Calculated properties

We ran r²SCAN on Ga-site B next to interstitial N in wurtzite gallium nitride (charge -1, Cs symmetry, local vibrational mode: the 9th highest of 10, in a phonon gap) and found that its normalized kinetic energy distribution (KED) weight in the mode for a neighboring N atom 1.65 Å away from the defect's B is 0.43, its fraction of the mode's kinetic energy on one N atom 1.48 Å from the defect N atom is 0.09, its fractional contribution of the defect's boron atom to the kinetic energy of the mode is 0.08, its kinetic energy distribution (KED) fraction for one nitrogen atom in the vicinity of the defect is 0.06, its normalized kinetic energy distribution (KED) weight in the mode for a neighboring N atom 1.69 Å away from the defect's B is 0.05 and its normalized kinetic energy distribution (KED) weight in the mode for a neighboring N atom 1.70 Å away from the defect's B is 0.04.